Simulation summary

## Cd2Zn2SSe3 (space group Amm2)
hybrid DFT (HSE06) results
calculated largest spacing between adjacent energy levels near the Fermi level: 1.854 eV
calculated energy separation between the highest filled and lowest empty states: 1.854 eV

## Mo2RuTe4 (space group P1, no. 1), neutral missing tellurium atom (site 3 of 8), 28-atom supercell
hybrid DFT (HSE06) results
calculated largest spacing between adjacent energy levels near the Fermi level: 0.466 eV
calculated energy separation between the highest filled and lowest empty states: 0.466 eV